formula	symmetry	theory	share of polar phonons in the pure crystal's scattering of electrons at 900 K [%]	ratio of the best axis's peak power factor with electrons at 900 K by AMSET to the worst axis's at that doping	peak power factor with electrons at 900 K by AMSET along the best axis [μW/(cm K²)]	conductivity with 10¹⁹ electrons per cm³ at 900 K by AMSET [S/cm]	mobility with 10¹⁹ electrons per cm³ at 900 K by AMSET [cm²/(V s)]
rhombohedral ordered ZnSe$_{0.75}$S$_{0.25}$	R3m	AMSET without the carriers' screening of phonons (r²SCAN's bands fitted to HSE06's, with spin-orbit coupling)	95	1.0	4.9	96	60
orthorhombic Tl$_{2}$Cu$_{2}$SnTe$_{4}$	Fmm2	AMSET without the carriers' screening of phonons (r²SCAN's bands fitted to HSE06's, with spin-orbit coupling)	96	1.7	21.2	34	20